Simulation summary

Q: What does HSE06-D3//r2SCAN+rVV10 give for SiH4(ads) on a-HfO2, OH site density 6.7 /nm² (coverage 0.84 × 10¹⁴ cm⁻², molecular state) (remark: not checked against measurements; one small patch, and a learned potential made the glass)?
A: The adsorption energy, negative when adsorption is favourable is -0.51 eV.

Task: estimate the r2SCAN ΔSCF on r2SCAN+rVV10 geometries result for a surface Si atom (bonded to 4 O, and to N of the adsorbate; 1.4 Å below the adsorbate-free surface's top heavy atom) beside intact adsorbed HfCp(NMe2)3 on dried amorphous SiO2, with strained, exposed Si and 1.4 free OH per nm² (coverage 0.69 per nm²) (remark: its lab check passed, but had no case like this; one small patch, and a learned potential made the glass; the surface is metastable, as it has a lower form; partly dissociated, with a bond stretched by over 18%).
Answer: EB(Si 2p3/2) (adsorbate-free surface E_vac = 0, calibrated to one experimental line) 109.01 eV, Si 2p3/2 core-level shift with respect to the substrate line 0.20 eV, initial-state contribution to the substrate-referenced silicon 2p3/2 binding-energy shift 0.70 eV and final-state relaxation term in BE(Si 2p3/2) − BE(substrate Si 2p3/2) -0.50 eV

Task: estimate the LAK on r2SCAN geometries result for an O atom (bonded to 2 In, 1 Ga and 1 Zn; 3.90 Å from the defect) at interstitial H (charge -1; as H on metal; nearest metals In at 1.8 Å, Ga at 2.8 Å, In at 3.1 Å, In at 3.1 Å and Zn at 3.2 Å) in amorphous InGaZnO4 of low density (4.75 g/cm³) (remark: such values missed their lab check; a learned potential made the glass; usually not the lowest form at this charge).
Answer: ¹⁷O quadrupolar coupling constant C_Q -2.13 MHz

Task: estimate the RPBE//rev-vdW-DF2 result for SiH3N(CH3)2_ads → SiH2N(CH3)2_ads + H_ads on silicon-terminated CoSi2(111) (remark: not checked against measurements).
Answer: ΔE of reaction with adsorbates at infinite separation -1.11 eV

Task: estimate the ωB97M-V/C-PCM//B3LYP-D4 result for the breaking of the Si-Ge bond in a cluster model of SiGe, Si(SiH3)2(OH)-GeH3, on reaction with OH⁻ in the aqueous phase (3 more waters included explicitly, 1 mol dm⁻³ etchant, proceeds directly with no adduct) (remark: this method missed its lab check; the change with temperature is unreliable; ωB97M-V's barriers for Ge and SiGe are far above those from measured etch rates).
Answer: log10 of the per-bond transition state theory rate in s⁻¹ at 80 °C in 1 M etchant 4.9

Task: estimate the rev-vdW-DF2 result for Ru(cyclo[C(C(CH3)2)CHCHC(CH3)CHCH]) adsorbed on Ru(0001).
Answer: nearest-neighbour distance from adsorbate Ru to surface Ru 2.38 Å, shortest C–Ru bond length between adsorbate and surface 2.14 Å, maximum C-C bond length within the adsorbate 1.53 Å and adsorbate Ru–C bond length 2.14 Å

Q: What does r2SCAN+rVV10 give for OH adsorbed on Si(100)-(2×1) with one NH2 and one H per dimer, all NH2 on the same side of the row (coverage 0.85 × 10¹⁴ cm⁻², molecular state) (remark: not checked against measurements; a bond of the surface opens)?
A: The adsorption energy, negative when adsorption is favourable is -2.93 eV.

Q: What does ωB97X-D3(BJ) give for the reactant complex of the gas-phase ligand exchange SiH(N(CH3)2)3 + Al(CH3)3 → Si(CH3)(N(CH3)2)3 + AlH(CH3)2 (multiplicity: singlet)?
A: The d(Si–H) for the bond broken by the reaction is 1.48 Å, the MBO(Si–H) for the bond broken during the reaction is 1.00, the d(Al–C) for the bond broken by the reaction is 1.98 Å, the MBO(Al–C) for the bond broken during the reaction is 1.02, the Si–C separation for the bond created by the reaction is 3.33 Å and the Mayer bond index of the Si-C bond that the reaction creates is 0.07.

Task: estimate the DFT (r2SCAN) result for the hydrogen–gallium complex (H_{i}–Ga_{Al}) in alpha-aluminum oxide (space group #167) (charge -1, C3 symmetry, atom: the defect's H, with 1 Ga and 1 Al as neighbours).
Answer: Einstein frequency along the stiffest axis (all other atoms fixed) 2176 cm⁻¹, single-atom vibrational frequency along the axis of intermediate stiffness with all other atoms frozen 1279 cm⁻¹ and Einstein wavenumber along the softest principal axis (all other atoms fixed) 1277 cm⁻¹

Task: estimate the PBEsol ΔSCF on r2SCAN+rVV10 geometries result for a surface Ni atom (bonded to H and 4 Si, and to Ge of the adsorbate; 0.1 Å above the adsorbate-free surface's top heavy atom) beside reacted GeH4 (split into GeH3 (on Ni and Si) and H (on Si)) on bare NiSi(010), in the setting Pnma, whose b is the shortest axis (coverage 0.89 per nm²) (remark: its lab check passed, but had no case like this; the thin slab distorts; the surface is metastable, as it has a lower form; other products may be lower).
Answer: Ni 2p3/2 core-level shift with respect to the substrate line -0.50 eV

Task: estimate the DFT (r2SCAN) result for an O atom (bonded to 1 Ga and 3 Zn at 1.97 to 2.04 Å) in amorphous oxide with a metal composition of In:Ga:Zn = 3:1:2 (defect-free quenched configuration #2) (remark: such values missed their lab check; a learned potential made the glass).
Answer: ¹⁷O quadrupolar coupling constant C_Q -2.15 MHz and quadrupolar asymmetry 0.10

Task: estimate the r2SCAN+rVV10//rev-vdW-DF2 result for dissociation of adsorbed N2 into 2 adsorbed N atoms on Co/Si-terminated CoSi(100) (remark: not checked against measurements; the energy of spin polarization is rev-vdW-DF2's; the slab's lower magnetic state isn't used).
Answer: ΔE of reaction with adsorbates at infinite separation 0.66 eV

Q: What does r2SCAN on r2SCAN+rVV10 geometries give for an F atom (in F3S; bonded to S; one of 3 alike) of reacted SF6 (split into F3S (on N) and 3 × F (on Al)) on bare AlN(10-10) (coverage 1.08 per nm²) (remark: other products may be lower)?
A: The Q_Bader of F (ground state) is -0.67 e and the range (max − min) of F 1s shifts over like atoms in the initial-state approximation is 0.30 eV.

Task: estimate the r2SCAN-D4//ωB97X-D3(BJ) result for the bimolecular gas-phase abstraction step CH3 + SiBr4 → CH3Br + SiBr3.
Answer: H(products) − H(reactants) at 298 K 76.3 kJ mol⁻¹

Task: estimate the r2SCAN+rVV10 result for a 5-layer stack of BN in Ab Ca Ab Ca Ab stacking (site order: bottom to top, uppercase = anion) (remark: not checked against measurements).
Answer: interlayer binding energy Eb per interface 21.55 meV Å⁻²

Task: estimate the r2SCAN-D4//ωB97X-D3(BJ) result for the gas-phase dissociative electron attachment e⁻ + TaEtCl → TaCl⁻ + C2H5 (remark: not checked against measurements; a ground state's spin is unsure).
Answer: 0 K thermochemical threshold energy 2.07 eV